HSE06 on r2SCAN geometries run on a-InGaZnO4, Ga atom (bonded to 4 O; 3.96 Å from the defect) at interstitial H (charge -1; as a hydroxyl; nearest metals Zn at 2.5 Å, Ga at 2.7 Å, Zn at 2.7 Å, In at 2.8 Å and Zn at 2.8 Å) (remark: such values missed their lab check; a learned potential made the glass; metals trap two of the electrons, and in HSE06 such forms are almost never as stable as charge +1; includes a lasting rearrangement of the glass) finished: ⁷¹Ga quadrupolar coupling constant C_Q = 17.6 MHz